crystal	symmetry	theory	remark	ΔE$_{f}$ [eV per atom]	experiment
F1 O2 Pb1 Sc1	P2$_{1}$/m	HSE	-	-2.76	-
As1 P2 Ta3	Fdd2	GGA-PBEsol	-	-0.88	-
Mn1 P2 Ru1 Sr1	I$\bar{4}$m2	PET-OMat-S (machine-learned potential)	not the ground state	-0.84	-
Ca1 Mg1 Si1	P6$_{3}$mc	PET-OMAD-S (machine-learned potential)	-	-0.40	-
Ag3 In4 Zn1 Zr4	Imm2	GGA-PBEsol	-	-0.26	-
Nb3C2	P-3m1	LDA	-	-0.59	-
Be1 H1 Mg1 P1	P3m1	MACE-MPA-0 (machine-learned potential)	-	-0.34	-
TiSnTe4	P2221	GGA-PBEsol	-	-0.32	-
C3 Nb2 Ti1	Immm	SOGGA	-	-0.76	-
Br6 Rh1 Sc1	C2	N12	doubtful: it includes the strain energy of another functional's geometry	-1.02	-
Ba2 Cu1	I4/mmm	HSE	-	0.02	-
Al1 Mg6 Pd2	P$\bar{3}$m1	optB88-vdW	doubtful: it includes the strain energy of another functional's geometry	-0.33	-
Pt2 Rh1 Zn1	I$\bar{4}$m2	r²SCAN	-	-0.27	-
Al1 In2 N1 Sb2	I$\bar{4}$m2	GGA-PBEsol	-	0.17	-
Ga1 In1 N6 Y4	Cm	MS0	doubtful: it includes the strain energy of another functional's geometry	-1.14	-
Ga1 S1	Fmm2	SevenNet-l3i5+D3(BJ) (machine-learned potential)	-	-0.73	Ga1 S1 (P63/mmc): formation enthalpy = -46.4 kcal/mol (298 K, combustion calorimetry)
Li6YLuP4	C2/m	r²SCAN	-	-1.15	-
Ni5 V1	Cmmm	GGA-PBEsol	-	-0.18	-
Al1 C2 Hf4 Se1	P$\bar{6}$m2	PET-OMAD-S (machine-learned potential)	-	-0.99	-
Pt2Mo-type VNi$_{2}$	-	MACE-MPA-0 (machine-learned potential)	-	-0.23	-
Pb2 Se6 Sn1 Ta3	P$\bar{6}$2m	LDA	doubtful: it includes the strain energy of another functional's geometry	-0.67	-
Hg1 Mg1 Se4 Zn2	P3m1	LDA	-	-0.65	-
C1 Hf3 N3 Zr1	Pm$\bar{3}$m	SOGGA	-	-1.78	-
Pb5 Sn3	P$\bar{4}$3m	GGA-PBEsol	-	0.22	-
CsBe2BO3F2	R32	LDA	doubtful: it includes the strain energy of another functional's geometry	-3.07	-
Cd4 S1 Te5 Zn2	P3m1	GGA-PBEsol	-	-0.37	-
Ge1 Li2 Pb1 S2 Se1 Te1	Cm	optPBE-vdW	-	-0.78	-
SnAgSb	P4/nmm	PBEsol+D3(BJ)	doubtful: it includes the strain energy of another functional's geometry	0.09	-
S1 Se3 Te2 Zr3	P3m1	BEEF-vdW	-	-1.22	-
As4 Ca3 Cd2	C2/m	r²SCAN	-	-0.95	-
Al3 Sr2 Zn1	Cm	mBEEF	doubtful: it includes the strain energy of another functional's geometry	-0.29	-
Ga6 S1 Se5	P3m1	r²SCAN	doubtful: it includes the strain energy of another functional's geometry	-0.71	-